Crystal & Symmetry & System & Theory & Remark & Result \\
\hline
CaPdNiP2 & F222 & - & optB88-vdW & - & density of states N(E) averaged over approximately EF ± 0.4 eV 0.490 states/eV per atom \\
LaMo5 & P4/mmm & - & PBEsol & - & density of states N(E) averaged over approximately EF ± 0.4 eV 1.028 states/eV per atom; maximum zone-centre phonon frequency ω_max of the modelled cell 244.6 cm^-1 \\
TiMo2Ga9 & Fmmm, no. 69 & at the lattice parameters of TiMo2Al9 & r2SCAN & - & density of states N(E) averaged over approximately EF ± 0.4 eV 0.373 states/eV per atom \\
Sc3CoCu2 & P2/m & - & r2SCAN & - & density of states N(E) averaged over approximately EF ± 0.4 eV 0.650 states/eV per atom; spin polarisation near the Fermi level -2.03 %; maximum spin magnetic moment on a single atom 1.225 μB \\
CrCu3TeSe3 & R3m, no. 160 & - & PBEsol & - & density of states N(E) averaged over approximately EF ± 0.4 eV 0.353 states/eV per atom; spin polarisation near the Fermi level 88.74 %; isotropic shear modulus μ (Hill approximation) 18.14 GPa; aggregate Young's modulus Y (VRH) 46.87 GPa; maximum zone-centre phonon frequency ω_max of the modelled cell 321.7 cm^-1; maximum spin magnetic moment on a single atom 1.296 μB \\
ordered Y3Zn2Al0.5Ga0.5 & C2/m, no. 12 & - & HSE06 & - & density of states N(E) averaged over approximately EF ± 0.4 eV 0.568 states/eV per atom \\
Sr2PdPtAs2 & Pc, no. 7 & - & PBEsol & - & density of states N(E) averaged over approximately EF ± 0.4 eV 0.417 states/eV per atom; isotropic shear modulus μ (Hill approximation) 35.06 GPa; aggregate Young's modulus Y (VRH) 92.02 GPa; maximum zone-centre phonon frequency ω_max of the modelled cell 223.1 cm^-1; mixing energy relative to SrPtAs and SrPdAs in the I41md structure -2.027 meV per atom; Voigt-Reuss-Hill Poisson ratio ν_VRH 0.312 \\
Ca2TaO3 & C2/m & - & HSE06 & doubtful: a missing or small moment may come from starting with too little spin, or none & density of states N(E) averaged over approximately EF ± 0.4 eV 0.167 states/eV per atom \\
Ca2NiAuIn4 & Amm2 & - & HSE03 & - & density of states N(E) averaged over approximately EF ± 0.4 eV 0.335 states/eV per atom; isotropic shear modulus μ (Hill approximation) 33.92 GPa; aggregate Young's modulus Y (VRH) 85.58 GPa; maximum zone-centre phonon frequency ω_max of the modelled cell 191.2 cm^-1; Voigt-Reuss-Hill Poisson ratio ν_VRH 0.261; longitudinal wave speed cL in a polycrystal 3.812 km s⁻¹ \\
Pt4Pd6LiCu & I4/mmm, no. 139 & - & r2SCAN & - & density of states N(E) averaged over approximately EF ± 0.4 eV 1.208 states/eV per atom; maximum zone-centre phonon frequency ω_max of the modelled cell 409.4 cm^-1; mixing energy relative to Pt2Pd3Cu and Pt2Pd3Li in the P4/mmm structure -9.870 meV per atom \\
YHfB4 & P6/mmm & 2 + 2 superlattice & WC & - & density of states N(E) averaged over approximately EF ± 0.4 eV 0.231 states/eV per atom \\
TiCoNi & Imma & - & PBEsol & - & density of states N(E) averaged over approximately EF ± 0.4 eV 1.340 states/eV per atom; spin polarisation near the Fermi level -3.02 %; maximum zone-centre phonon frequency ω_max of the modelled cell 409.8 cm^-1; maximum spin magnetic moment on a single atom 0.119 μB \\
Ta4V2N3 & C2/m, no. 12 & - & r2SCAN & - & density of states N(E) averaged over approximately EF ± 0.4 eV 0.500 states/eV per atom; maximum zone-centre phonon frequency ω_max of the modelled cell 657.0 cm^-1; mixing energy relative to Ta2N and V2N in the P-31m structure 32.75 meV per atom \\
La5Nb2O12 & C2/m, no. 12 & - & AM05 & doubtful: a missing or small moment may come from starting with too little spin, or none & density of states N(E) averaged over approximately EF ± 0.4 eV 0.113 states/eV per atom \\
NbWRu6Si4 & I4/mmm, no. 139 & 4 GPa & PBEsol & - & density of states N(E) averaged over approximately EF ± 0.4 eV 0.491 states/eV per atom \\
ordered Mg0.5Zn0.5Zr3O & Fm-3m, no. 225 & - & PBEsol+U & - & density of states N(E) averaged over approximately EF ± 0.4 eV 0.920 states/eV per atom; isotropic shear modulus μ (Hill approximation) 24.40 GPa; aggregate Young's modulus Y (VRH) 69.03 GPa; maximum zone-centre phonon frequency ω_max of the modelled cell 507.0 cm^-1; Voigt-Reuss-Hill Poisson ratio ν_VRH 0.415; longitudinal wave speed cL in a polycrystal 5.104 km s⁻¹ \\
InBiS2 & C2/m & - & HLE17 & - & density of states N(E) averaged over approximately EF ± 0.4 eV 0.145 states/eV per atom \\
NbSi5C6 & P3m1, no. 156 & - & mTASK & - & density of states N(E) averaged over approximately EF ± 0.4 eV 0.182 states/eV per atom \\
CdSbAs & R3m, no. 160 & - & r2SCAN & - & density of states N(E) averaged over approximately EF ± 0.4 eV 0.379 states/eV per atom; maximum zone-centre phonon frequency ω_max of the modelled cell 167.2 cm^-1 \\
InTa3B8 & P6/mmm, no. 191 & - & r2SCAN+SOC & - & density of states N(E) averaged over approximately EF ± 0.4 eV 0.244 states/eV per atom \\
TaNbWZn & I4/mmm & - & WC & - & density of states N(E) averaged over approximately EF ± 0.4 eV 0.524 states/eV per atom \\
TaCu2Al & Cmmm, no. 65 & - & HSEsol+SOC & - & density of states N(E) averaged over approximately EF ± 0.4 eV 0.387 states/eV per atom \\
MgAlB4 & P6/mmm, no. 191 & 1:1 superlattice & WC & - & density of states N(E) averaged over approximately EF ± 0.4 eV 0.115 states/eV per atom \\
LaNi3Cu2 & P6/mmm, no. 191 & - & PBEsol & - & density of states N(E) averaged over approximately EF ± 0.4 eV 0.674 states/eV per atom \\